Q: What does DFT-PBEsol give for BaFCl (P4/nmm) (on the lattice of SrFCl)?
A: The mean distance to the nearest neighbour is 2.673 Å and the mean distance from the Ba site to its 4 nearest neighbours is 2.525 Å.

Task: estimate the DFT-PBEsol result for D022 TiAl₃ (remark: without LO-TO splitting).
Answer: highest zone-center phonon frequency 349 cm-1